DFT results

ordered TaSe1.25S0.75 (Cm) by r²SCAN+D3(BJ) => density 7.814 g/cm³, mean distance to the nearest neighbour 2.513 Å, lattice constant a 11.89 Å, lattice constant b 6.871 Å, lattice constant c 7.515 Å, β of the conventional cell 122.7 °
ordered Ge0.5Si5.5C (Cm), neutral missing carbon atom (site 1 of 2), 28-site supercell, all Δμ = 0 relative to the elemental phases by LDA (remark: doubtful: it includes the strain energy of another functional's geometry) => formation energy 0.6 eV
IrN2 (P21/c), Pt substituting for Ir, 1 in 12 by HSE06 (remark: doubtful: it includes the strain energy of another functional's geometry) => substitution energy 1.1 eV
Sr4Sb2N (I4/mmm) by PBEsol => lowest optical phonon at the zone centre (negative if imaginary) 65.61 cm⁻¹
ScIn2N3 (Immm), Hg substituting for In, 1 in 10 by HSE06 => calculated widest gap near the Fermi level 1.361 eV, calculated gap between filled and empty levels 0.000 eV
Mg2InSbN4 (Pmn21), Au substituting for Mg, 1 in 8 by sX-LDA => calculated gap between filled and empty levels 0.852 eV, net spin moment of the cell 1 μB, largest spin moment on one atom 0.445 μB
Y2Ge (P31m), As substituting for Ge (site 2 of 2), 1 in 9 by MS-PBEl => density of states within about 0.4 eV of the Fermi level 1.157 states/eV per atom
Ba6RuOsN6O (R3) by PBEsol => formation energy -0.8 eV/atom
Fe4Pd4Ni (I4/mmm) by HISS => net magnetic moment 1.7 μB/atom
Rb2LiRhBr6 (11-20) (P-3m1), 10.9 Å thick by HSE06 => electron affinity 4.0 eV
ordered In0.25Ga0.25Al0.5P (Pmm2), ruthenium atom occupying a gallium lattice site, 1-in-4 replacement by PBEsol (remark: doubtful: the moment doesn't fit the electron count, so bands are partly filled on this k-mesh) => calculated widest gap near the Fermi level 0.331 eV, calculated gap between filled and empty levels 0.000 eV
NdIrSi3 (100) (I4mm), 8.4 Å thick by PBEsol => work function 4.2 eV
ordered Mg0.5Cd0.5Se0.75Te0.25 (Cm) by PBEsol => calculated widest gap near the Fermi level 1.042 eV, calculated gap between filled and empty levels 1.042 eV
CaRh6As4 (P-6m2) by rev-vdW-DF2 => density of states within about 0.4 eV of the Fermi level 0.478 states/eV per atom
RbVSe2 (Fddd), neutral missing selenium atom, simulation box of 32 atoms by r2SCAN (remark: doubtful: the cell isn't fully relaxed) => density of states within about 0.4 eV of the Fermi level 0.355 states/eV per atom, spin polarisation near the Fermi level 91.17 %, net spin moment of the cell 18 μB, largest spin moment on one atom 2.500 μB
Zr2InN (P6_3/mmc), lead atom occupying an indium lattice site, 1-in-8 replacement by HSEsol => density of states within about 0.4 eV of the Fermi level 0.319 states/eV per atom
ScFeGe (I4/mmm) by r2SCAN (remark: doubtful: it includes the strain energy of another functional's geometry) => formation energy -0.5 eV/atom
RuOsTe4 (P2/m), neutral tellurium-on-osmium antisite defect, simulation box of 24 atoms by HSE06 (remark: doubtful: the moment doesn't fit the electron count, so bands are partly filled on this k-mesh) => calculated gap between filled and empty levels 0.000 eV, net spin moment of the cell 0.751 μB, largest spin moment on one atom 0.105 μB
ScMnAlS4 (Imma), neutral Sc vacancy, 28-atom cell, from the pure elements by MACE-MPA-0 (machine-learned potential) => formation energy 5.3 eV
IrIn2 (I4/mcm) by LDA (remark: doubtful: it includes the strain energy of another functional's geometry) => formation energy -0.1 eV/atom
ZrNb2C2 (100) (Immm), 6.4 Å thick by r2SCAN => density of states within about 0.2 eV of the Fermi level 0.386 states/eV per atom
ordered Mg0.2Cd0.8O (100) (I-4), 11.8 Å thick by SevenNet-l3i5 (machine-learned potential) => surface energy 1.3 J/m2
RbSbTe2 (R3m) by HSE06 => calculated smallest direct gap 1.704 eV, hole mass (harmonic mean over directions) 0.887 m_e
ordered WS1.75Te0.25 (Pm), bromine atom occupying a sulfur lattice site (site 6 of 7), 1-in-28 replacement by r²SCAN+rVV10 => substitution energy 2.0 eV
TaNb2Mo3 (010) (Amm2), 9.6 Å thick by HSE06 => density of states within about 0.2 eV of the Fermi level 0.743 states/eV per atom
CsCl-type GdAl (110), 5.1 Å thick by r2SCAN => work function 3.1 eV
GaBAs2 (Fmm2), neutral Cu interstitial, 32-atom cell, from the pure elements by SCAN (remark: doubtful: it includes the strain energy of another functional's geometry) => formation energy 2.5 eV
orthorhombic ZnSiN2 (Pna21), Nb substituting for Si, 1 in 8 by HSE06 => lattice constant a 5.341 Å, lattice constant b 6.291 Å, lattice constant c 5.069 Å, mean distance from the doped site to its 4 nearest neighbours 1.983 Å, change in volume per atom 3.385 %
Nb2VWC3 (11-20) (R3m), 4.6 Å thick by PET-MAD-S 1.6 (machine-learned potential) => surface energy 3.1 J/m2
ordered Mg0.375Cd0.5Zn0.125O (Pmm2), neutral missing oxygen atom (next to 1 Cd and 5 Mg), 32-site supercell, all Δμ = 0 relative to the elemental phases by PBEsol => formation energy 4.7 eV
Ba5LaO6 (C2/m), neutral missing oxygen atom (site 1 of 2), simulation box of 36 atoms by HSE06 => density of states within about 0.4 eV of the Fermi level 0.216 states/eV per atom
MgCdHg3S5 (R3m) by PBEsol => shear modulus (Hill average) 16.42 GPa, Young's modulus (Hill average) 45.13 GPa, elastic constant C11 88.84 GPa, elastic constant C12 49.69 GPa, elastic constant C13 42.49 GPa